Within transition-state theory on HSE06-D3(BJ)//r2SCAN+rVV10 (no better than guessing on published processes), the initial uptake of Ge2H6 with no inhibitor on Si(110) bearing one H per top Si atom, paired against amorphous SiO$_{2}$ with an OH coverage of 4.1 nm⁻² (precursor gas at 10 Pa) (remark: r2SCAN+rVV10 missed its lab check on sticking probabilities; first steps on ideal surfaces, not a film's selectivity; one patch of a glass that a learned potential made; the limits are for a further step that takes 1 s or no time; the slab has a lower form; this approach missed its lab check on selectivity; uptake on H-terminated Si(110) is rough) is found to have a lower bound on log10 of the H:Si(110)-to-SiO$_{2}$ uptake rate ratio (400 °C) of -5.8 and an upper-bound log10 uptake-rate ratio, Si(110)-H to SiO$_{2}$, at 400 °C of -4.8.